Simulation summary

At the DFT-r2SCAN level, a single N-for-O substitution in an amorphous oxide with cation composition In:Ga:Zn = 4:1:1 (O site, first coordination shell in the undefected structure: 3 In at 2.08, 2.12, 2.13 Å) (remark: a learned potential made the glass; not checked against measurements, and a related check on crystals missed; a single hole may be bound too weakly; one site in one model; in a larger cell the conduction band may take its electrons) shows an effective correlation energy U of 1.11 eV.
At the r2SCAN+rVV10 level, a surface Ru atom (bonded to H and 9 Ru, and to C of the adsorbate; level with the adsorbate-free surface's top heavy atom; one of 4 alike) beside intact adsorbed Mo(C6H6)2 on bare Ru(0001) (coverage 0.99 per nm²) (remark: partly dissociated, with a bond stretched by over 18%; at best metastable, as a reacted form is lower) shows a bond length Ru-H of 2.02 Å, a shortest bond length Ru-Ru of 2.56 Å, a longest bond length Ru-Ru of 2.74 Å and a bond length Ru-C (to the adsorbate) of 2.46 Å.
According to DFT-r2SCAN, an In atom (bonded to 6 O; 3.89 Å from the defect) at an O vacancy (charge 0; the missing O was bonded to 3 In; nearest metals In at 1.7 Å, In at 2.0 Å, In at 2.6 Å, In at 3.8 Å and In at 3.8 Å) in In$_2$O$_3$ in the amorphous phase (remark: such values missed their lab check, which had only other elements; a learned potential made the glass; it may ionize in a larger cell) has a quadrupole coupling C_Q of ¹¹⁵In of -153 MHz and a field-gradient asymmetry η of 0.71.
According to rev-vdW-DF2, the reaction cyclo[CH2CHCHCHCHCH]* → C6H6* + H* on Si-terminated C54-TiSi2(111) (remark: this method missed its lab check) has an activation barrier from the adsorbed reactant of 0.54 eV.
According to DFT (LDA), polar orthorhombic (Pca2_1) ZrO$_2$, Al on 12.5% of cation sites, Ti on 6.25% of cation sites, compensating O vacancies on 3.12% of O sites (zero stress, single Zr$_{26}$Al$_4$Ti$_2$O$_{62}$ SQS, single domain, axis 1 ∥ long axis, axis 3 ∥ P (fluorite reference)) (remark: not checked against measurements) has an elastic constant C44 of 67 GPa, an elastic constant C55 of 54 GPa and an elastic constant C66 of 78 GPa.
At the DFT-r2SCAN level, polar orthorhombic (Pca21) HfO2 ((001) film at -2% biaxial strain) (remark: not checked against measurements) shows a lattice constant a of 5.142 Å, a lattice constant b of 4.929 Å and a lattice constant c of 5.125 Å.
At the one-shot HSE06 on r2SCAN+rVV10 orbitals and geometries level, an isolated MgO(100) slab of 8 cation planes built from the B1 (Fm-3m) phase (2×2 supercell, 1 NH$_3$ adsorbed on each surface per 35 Å² cell) (remark: not checked against measurements) shows a surface energy (mean of both faces, relative to the crystal and free NH3 at 0 K) of 0.81 J/m2, an energy relative to the bulk rock salt (Fm-3m) phase and free NH3 at 0 K of 110.8 meV per cation and an energy change from the bare film (per NH3 taken up, negative if favorable) of -0.372 eV.
According to transition-state theory on r2SCAN+rVV10, isopropoxodimethylaluminium adsorbed on bare Mo(110) (1.12 nm² cell) has a Arrhenius activation energy of molecular desorption (250 °C) of 2.84 eV, a log10 of the prefactor of molecular desorption in s⁻¹ (250 °C) of 20.2, a log10 of the rate constant of molecular desorption in s⁻¹ (150 °C) of -13.7, a log10 of the rate constant of molecular desorption in s⁻¹ (250 °C) of -7.2, a log10 of the rate constant of molecular desorption in s⁻¹ (350 °C) of -2.8 and a log10 of the rate constant of molecular desorption in s⁻¹ (450 °C) of 0.3.
According to rev-vdW-DF2 on r2SCAN+rVV10 geometries, one Ne atom in Si$_2$N$_2$O glass (bottleneck geometry for a single cell: centre to nearest atom of the empty glass 1.92 Å, ring composition 6 Si, 5 N and 1 O, shortest guest–glass separation Ne···O 2.19 Å) (remark: not checked against measurements; a learned potential made the glass) has a barrier to permeation (highest point of the easiest path through the glass, relative to the free gas) of 1.59 eV and a barrier to diffusion (highest point of the easiest path through the glass, relative to the lowest site) of 1.73 eV.
At the B2GP-PLYP-D3(BJ)//ωB97X-D3(BJ) level, the gas-phase dissociation GeMe(OH)2 → GeMe(OH) + OH (remark: not checked against measurements) shows a bond dissociation energy at 0 K of 2.75 eV.
At the DFT-HSE06 level, Mg$_{\mathrm{i}}$ in InGaZnO$_4$ in P2/m, #10 (cation-ordered structure, lowest-energy configuration along the migration path) (remark: not checked against measurements) shows a lowest principal value of the elastic dipole (positive if it expands the crystal) (charge +2, Fermi level at the valence band top) of 7.2 eV, a middle principal value of the elastic dipole (positive if it expands the crystal) (charge +2, Fermi level at the valence band top) of 14.5 eV and a highest principal value of the elastic dipole (positive if it expands the crystal) (charge +2, Fermi level at the valence band top) of 32.0 eV.
At the DFT-r2SCAN level, near-interface V_O, monoclinic HfO$_2$(001) on amorphous SiO$_2$ (layer: amorphous SiO$_2$, distance from interface 2: 4.6 Å, bonded atoms: 2 Si) (remark: one site in one model; a metastable level in HSE06; the same calculation in HSE06 missed its lab check) shows a transition level above valence band of monoclinic HfO2 (+1/0) of 0.46 eV.